Calculated properties

According to r2SCAN, IrAl<sub>6</sub>Ge<sub>2</sub> in P-62m has a volume of 16.5 Å³ per atom. At the r2SCAN level, Sr<sub>2</sub>Ni<sub>2</sub>Cu in Immm shows an interband ε2 (3 eV) of 9.0 and an interband ε2 (5 eV) of 3.7.